Simulation summary

| compound | space group | system | functional | remark | result |
|---|---|---|---|---|---|
| M-type TaLuO4 | - | P_O defect (3-fold site), 1 out of 16 | LC-ωPBE | - | theoretical widest gap near the Fermi level 6.906 eV; theoretical gap between filled and empty levels 6.906 eV; net spin moment of the cell 1 μB; largest spin moment on one atom 0.483 μB |
| CuAl2-type Ta2Ni | I4/mcm | Ru substituting for Ni, 1 in 8 | PBEsol | - | substitution energy 0.30 eV |
| Cd6SeTe5 | #156 | Se_Te^× defect (site 1 of 5), cell size N_atoms = 36 | r2SCAN | - | mean outward shift of the defect site's first shell of neighbours -0.137 Å; largest shift of a host atom 0.150 Å |
| HgAg2SiOTeSe2 | #8 | - | HSE06 | - | formation energy -0.52 eV per atom |
| Sr2NH | #166 | - | sX-LDA | - | theoretical band gap 2.28 eV |
| MoTaSiC3 | #156 | B_C defect (next to 3 Mo and 1 Ta), 1 out of 12 | r2SCAN | doubtful: the average over energy may be far from the value at the Fermi level itself, and can even change the other way | density of states within about 0.4 eV of the Fermi level 0.415 states/eV per atom |
| rubidium barium bromide (RbBaBr3) | #59 | (100) surface plane, 12.2 Å slab | PBEsol+D3(BJ) | - | surface energy 0.44 J/m² |
| TiNiSi-type SnPdLa | - | - | r2SCAN | - | bulk modulus 81 GPa |
| Fr2PoCl4Br2 | #139 | - | HSE12 | - | theoretical smallest direct gap 4.393 eV; hole mass (harmonic mean over directions) 1.759 m_e |
| titanium niobium molybdenum nitride (TiNbMo2N4) | #187 | (11-20) surface plane, 7.1 Å slab | vdW-DF-cx | - | work function 3.58 eV |
| Rh2CuAl8 | C2/m | - | PBEsol | - | density of states within about 0.4 eV of the Fermi level 0.300 states/eV per atom |
| Sr3Ir4Sn4 intermetallic | #121 | V_Sr^× defect, cell size N_atoms = 33 | HISS | - | density of states within about 0.4 eV of the Fermi level 0.421 states/eV per atom |